Computed values

formula	symmetry	case	method	remark	calculated band gap [eV]
ordered Ge₀.₃₇₅Si₀.₆₂₅	Pm, monoclinic	-	HSE06	doubtful: the step to a band edge, which was taken from another method's bands, may not hold here	0.80
AlB₃N₃P	Pmm2, orthorhombic	under 4.5 GPa	GW (G0W0 from PBEsol)	-	1.80